According to PBEsol, Ti2ZrN3 (Immm) has a mean density of states in a window of roughly ±0.2 eV centred on EF of 0.410 states/eV per atom. According to LDA (VWN), wolfram has a mean density of states in a window of roughly ±0.2 eV centred on EF of 0.473 states/eV per atom and an avg. Fermi velocity vF of 8.061 10⁵ m/s.